Simulation summary

- Zr2CoRu (space group P4/mmm): DFT-r2SCAN bare Drude plasma energy 4.40 eV, lowest plasmon excitation energy 13.15 eV, solar absorptivity of the opaque material 47 %, T_vis of a 10 nm film 22 %, hyperbolic bandwidth 0.00 eV, absorptive part ε_2 of the interband dielectric function averaged from 800 to 2500 nm 20
- TiNbGeC (space group P-6m2): DFT-r2SCAN volume 13.8 Å³/atom
- C15H16AgN3O3S (space group P-1): r2SCAN+rVV10 energy above the convex hull 181 meV per atom, cohesive energy (E_coh) 4.87 eV per atom, crystal density 1.85 g/cc
- Ag3Zn7 (space group C2/m): DFT-r2SCAN imaginary part of the interband dielectric function at 0.5 eV 43, imaginary part of the interband dielectric function at 0.75 eV 17, imaginary part of the interband dielectric function at 1 eV 20, imaginary part of the interband dielectric function at 1.25 eV 28, imaginary part of the interband dielectric function at 1.5 eV 27, imaginary part of the interband dielectric function at 2 eV 18
- Ca3YTe4 (space group Cmmm): r2SCAN+rVV10 nearest-neighbour Y–Te distance 3.11 angstrom, nearest-neighbour Ca–Te distance 3.14 angstrom
- La3AgGa3Ge2 (space group P-62m): DFT-r2SCAN small-sphere absorption in water over the 400–700 nm range 13 μm²/μm³, small-sphere absorption in water over the 700–1350 nm range 4.1 μm²/μm³
- Ba2YGaO5 (space group P21/c): DFT-r2SCAN pressure coefficient of the band gap dE_g/dP 94.3 meV/GPa, calculated volume deformation potential of the band gap a_V -7.13 eV, B 75.6 GPa
- Y2O2(CO3) (space group C2/c): DFT-HSE06 calculated minimum direct energy gap 6.16 eV, bandgap calculated with spin–orbit coupling (SOC) 6.16 eV
- Rb2KCmF6 (space group P21/c): DFT-r2SCAN Cm 5f orbital occupancy per atom 7.1, occupied Cm 5f band center relative to the VBM -0.42 eV, number of electrons in occupied 2p states per F atom 5.7, centroid of the occupied F 2p PDOS (E_VBM = 0) -3.27 eV
- Mg3ReH7 (space group P63/mmc): r2SCAN + SOC valence-band spin splitting 0.00 meV, k-linear spin-splitting coefficient of the valence band 0.00 eV Å, conduction-electron spin splitting 0.00 meV, conduction-band spin-splitting coefficient α 0.00 eV Å
- K6Cl5F (space group C2/m): DFT-HSE06 calculated E_g 6.56 eV
- Mg5Pd4Al4 (space group I4/m): DFT-r2SCAN bulk resistivity times mean free path along the axis where the product is largest 28.4 ×10⁻¹⁶ Ω m²